DFT results

VASP (HSE06) gives Cl/Si(111) at −1% strain an ionization energy of 6.02 eV and a vacuum level relative to the conduction band minimum of 4.94 eV.

VASP (PBE+U) predicts that the MnO/MnO/W(100) heterostructure (ε = −2%) has an E_vac − E_F of 2.85 eV, an ordering energy of -30.6 meV, a film force per unit width of -2.67 N/m and a W_sep of 2.76 J/m^2.

DFT (r2SCAN) gives a (211) slab of CuAl2-type Ta₂Ni (no spin) a work function of 4.5 eV.

VASP (PBEsol with hybrid band edges) gives germanium with gallium and tin concentrations of 10^20.47 and 10^20.7 cm⁻³ respectively, grown at 900 °C under a hydrogen partial pressure of 10^0 bar and post-annealed at 725 °C a log10 of the hole concentration in cm⁻³ of 20.47 and a log₁₀(solubility/cm⁻³) of 20.67.

r2SCAN+rVV10 gives Na₂CoIrS₄ in P3̄m1, trigonal an atomic volume of 17 Å3/atom.

r2SCAN+rVV10 gives Li3NpO5 in Cmcm a total magnetic moment per atom of 0.0 Bohr magnetons per atom.

the Wannier-Mott model (on r2SCAN's masses and permittivity) gives ZnAl₂S₄ in P2₁, monoclinic an E_b (Wannier-Mott) of 0.171 eV and a Wannier-Mott exciton radius of 8.8 Å.

r2SCAN, with faces that PET-OMat relaxed and DFT didn't predicts that GdBC in P6̄m2, hexagonal (face: (0 0 1)) has a formation energy ΔE_f of a 5 nm nanocrystal, based on slabs optimized with a machine-learning force field alone of -0.237 eV/atom.

r2SCAN+rVV10 predicts that a (211) slab of La₃Al in Pm3̄m, cubic has a surface energy per unit area of 1.1 J/m^2.

DFT (r2SCAN) gives a (211) slab of ErHS in P4/nmm, tetragonal (another cut) a surface energy per unit area of 1.3 J/m^2.

DFT (r2SCAN) gives TbSc2ZrP4 in I4/mmm a volumetric mass density of 4.87 g/cc, an E_hull (compound itself excluded from the hull) of 34 meV/atom and a Fermi-level density of states of 0.22 per eV per atom.

r2SCAN+rVV10 gives SrTiTeO6 in P312 a calculated direct band gap of 3.25 eV.

RPBE predicts that a (0001) slab of Ni₉Bi₃As₈ in R3̄m, rhombohedral has a RPBE adsorption energy of H of 0.58 eV.

DFT (PBE) predicts that FeSi in Pm-3m has a volumetric mass density of 6.64 g/cc, an E_hull (compound itself excluded from the hull) of 27 meV/atom, a cohesive energy per atom of 5.22 eV/atom and a Fermi-level density of states of 0.18 per eV per atom. Experimentally, FeSi (P213) has a density of 6.1 g/cm³.

r2SCAN+rVV10 predicts that RaSeS in P4/mmm, tetragonal has an atomic volume of 32 Å3/atom.

r2SCAN+rVV10 gives NbOCl₃ in C2/c, monoclinic a volumetric mass density of 2.91 g/cc, an E_hull (compound itself excluded from the hull) of 46 meV/atom and a cohesive energy per atom of 4.64 eV/atom. Measurements on NbOCl3 (P42/mnm) find a density of 3.05 g/cm³.